First-principles data

Task: estimate the RPBE ΔSCF on r²SCAN+rVV10 geometries result for a surface Co atom (bonded to 7 Si, and to Mo of the adsorbate; 0.2 Å below the adsorbate-free surface's top heavy atom) beside reacted MoF6 (split into F4Mo (on Co and Si) and 2 × F (on Si)) on clean Si-Co-Si trilayer-terminated CoSi2(111) (adsorption density 0.91 nm⁻²) (remark: its lab check passed, but had no case like this; its calibration, in a metal, may not carry over; other products may be lower).
Answer: binding energy of the Co 2p3/2 photoemission line (zero at the Fermi level, calibrated using one measured line) 779.12 eV

Task: estimate the r²SCAN ΔSCF on r²SCAN+rVV10 geometries result for a surface Co atom (bonded to H and 9 Co, and to Si of the adsorbate; 0.1 Å above the adsorbate-free surface's top heavy atom) beside reacted SiHMe3 (split into C3H9Si (on Co) and H (on Co)) on bare Co(0001) (coverage 1.19 per nm²) (remark: its lab check passed, but had no case like this; its calibration, in a metal, may not carry over; other products may be lower; about the mean of a spin-split line).
Answer: binding energy of the Co 2p3/2 photoemission line (zero at the Fermi level, calibrated using one measured line) 778.32 eV